First-principles data

PBEsol predicts that the neutral V_Ge defect (site 4 of 4) in La₂FeGe₄ (Amm2) (35-atom supercell, referenced to the pure elements) has an E_form of 1.82 eV.
PET-OMAD-S (machine-learned potential) predicts that the neutral Seᵢ defect in ordered PbSe₀.₃₇₅Te₀.₆₂₅ (P2/m) (32-atom supercell, referenced to the pure elements) has an E_form of 1.37 eV.
rev-vdW-DF2 predicts that the neutral V_Te defect (site 2 of 2) in Rh₂Te (P31m) (27-atom host supercell, Rh-rich regime) (remark: doubtful: it includes the strain energy of another functional's geometry) has an E_form of 0.81 eV.
HSE06 predicts that the neutral V_Mg defect (site 1 of 2) in ordered Mg₀.₅Zn₀.₅Se₀.₇₅Te₀.₂₅ (Cm) (32-atom supercell, referenced to the pure elements) (remark: doubtful: it includes the strain energy of another functional's geometry) has an E_form of 5.17 eV.
r2SCAN+rVV10 gives the neutral Biᵢ defect in Y₄Sb₃Bi (Pm3̄m) (32-atom supercell, referenced to the pure elements) an E_form of 4.68 eV.
r2SCAN+D3(BJ)-ATM gives a neutral H interstitial in BaV2F6 (P-31m) (27-atom cell, from the pure elements) (remark: not the ground state; doubtful: it includes the strain energy of another functional's geometry) an E_form of 0.70 eV.
r2SCAN predicts that a neutral Al vacancy in Hf6RuAl2 (P-62m) (27-atom cell, from the pure elements) has an E_form of 3.25 eV.
HSE06 predicts that a neutral B interstitial in PbB2ZrO6 (R-3) (30-atom cell, from the pure elements) has an E_form of 3.86 eV.
PBEsol predicts that a neutral Al vacancy (site 2 of 3) in WAl3 (Pmm2) (32-atom cell, W-rich) has an E_form of 1.92 eV.
r2SCAN+SOC predicts that the neutral V_Se defect (next to 1 Ag and 3 In) in AgIn₄SbSe₈ (R3m) (28-atom supercell, referenced to the pure elements) (remark: doubtful: it includes the strain energy of another functional's geometry) has an E_form of 2.72 eV.
PBEsol predicts that the neutral Ge_Ir defect in Sc₃Ir₃BGe₂ (P31m) (27-atom supercell, referenced to the pure elements) has an E_form of 1.57 eV.
PET-OMat-S (machine-learned potential) predicts that the neutral P_Te defect (site 2 of 2) in La₄SnPTe₂ (P2/m) (32-atom supercell, referenced to the pure elements) has an E_form of 0.30 eV.